Zr3AlB4 [Pmmm] / r2SCAN meta-GGA / mean Bader charge (Zr): 1.46 e / mean Bader charge (Al): 0.01 e / mean Bader charge (B): -1.10 e